Task: estimate the M06-SX result for hexagonal Na<sub>2</sub>CO<sub>3</sub>.
Answer: calculated bandgap energy 5.3 eV

Task: estimate the r2SCAN meta-GGA result for Nb8Fe (Fmmm) (at 8 GPa).
Answer: calculated bandgap energy 0.0 eV

Q: What does r2SCANh give for Sc2TiVO6 (R3) (remark: not the ground state)?
A: The calculated bandgap energy is 1.4 eV.

Q: What does HSE06 hybrid DFT give for ordered Ti<sub>2</sub>Ga<sub>0.5</sub>Al<sub>0.5</sub>N (P-6m2)?
A: The calculated bandgap energy is 0.0 eV.

Task: estimate the r2SCAN meta-GGA result for CsNa<sub>2</sub>VSe<sub>4</sub> (I-42m).
Answer: calculated bandgap energy 1.3 eV

Task: estimate the DFT-LDA result for Fe<sub>7</sub>Pd (I4/mmm).
Answer: calculated bandgap energy 0.0 eV

Task: estimate the sX-LDA result for Te (R-3) (at 0.5 GPa).
Answer: calculated bandgap energy 0.9 eV
Experiment gives Te (trigonal) at ambient pressure a band gap of 0.33 eV (300 K, direct).

Q: What does HSE03 give for Co<sub>2</sub>CrGaO<sub>6</sub> (R3) (+1.6% biaxial strain in the (0001) plane)?
A: The calculated bandgap energy is 2.5 eV.